orthorhombic PrAsTe (Pnma) by r2SCAN+rVV10 (remark: 4f moments left out) → net spin moment 0.00 μB per atom